Computed values

We ran PET-OMat-S (machine-learned potential) on Bi3Sn3Th2 (R-3m, No. 166) (superlattice with 2/2 periodicity) and found that its atomic volume is 29.2 Å3/atom.
When Ti3Ta3BSi2 (P-62m, No. 189) (superlattice with 1/1 periodicity) is calculated with PET-OMAD-S (machine-learned potential), the ΔH_f is -0.64 eV per atom.